Simulation summary

We ran r²SCAN+rVV10 on rhombohedral Hf2TiS6 (space group R-3) (remark: doubtful: it includes the strain energy of another functional's geometry) and found that its formation energy is -1.77 eV/atom.
When orthorhombic Ac2Lu2TeS5 (space group Amm2) is calculated with DFT-HSE06, the formation energy is -2.22 eV/atom.